| formula | case | theory | remark | ⟨ICOHP⟩ of H–O bonds, added H bound to 1 O [eV] | ICOBI bond index of the H–O bonds, averaged over added H with O coordination number 1 |
|---|---|---|---|---|---|
| initially clean m-ZrO2(-111) with an adsorbed HBr density of 0.8 × 10¹⁴ cm⁻² | 1.33 nm² cell | r2SCAN+rVV10 | from a provisional projection | -9.22 | 0.78 |
| HCl-adsorbed α-quartz SiO2(0001) (0.7 molecules/nm², initially bare with Si–O–Si termination) | 1.44 nm² cell | r2SCAN+rVV10 | a rebuilt layer, which a real surface needn't reach; from a provisional projection | -9.63 | 0.72 |
| rearranged model of OH-containing a-InGaZnO4 with HF adsorbed at an areal density of 5.2 nm⁻² | 1.16 nm² cell | r2SCAN+rVV10 | a rebuilt layer, which a real surface needn't reach; from a provisional projection; one patch of a glass that a learned potential made | -8.81 | 0.69 |
| a rearranged form of amorphous Al2O3 with OH, after adsorbing 0.9 HCl per nm² | 1.11 nm² cell | r2SCAN+rVV10 | a rebuilt layer, which a real surface needn't reach; from a provisional projection; one patch of a glass that a learned potential made | -9.48 | 0.77 |
| previously adsorbate-free (110) face of rutile-structure TiO2 loaded with 2.6 HF per square nanometer | 1.15 nm² cell | r2SCAN+rVV10 | a rebuilt layer, which a real surface needn't reach; from a provisional projection; sensitive to the slab's thickness | -9.25 | 0.76 |
| initially bare bixbyite In2O3(111), after adsorbing 1.7 HBr per nm² | 1.78 nm² cell | r2SCAN+rVV10 | from a provisional projection | -9.30 | 0.82 |
| HF adsorbed at 2.1 nm⁻² on hydroxylated bixbyite Y2O3(111) bearing 3.1 bridge-bonded OH per nm² | 1.94 nm² cell | r2SCAN+rVV10 | from a provisional projection | -9.37 | 0.83 |
| hydroxylated monoclinic HfO2 (001) surface with 7.6 bridging OH/nm², after uptake of 1.9 HF/nm² | 1.05 nm² cell | r2SCAN+rVV10 | from a provisional projection | -9.21 | 0.78 |
| initially bare wurtzite ZnO(10-10), after adsorbing 1.5 HF per nm² | 1.34 nm² cell | r2SCAN+rVV10 | from a provisional projection | -8.94 | 0.68 |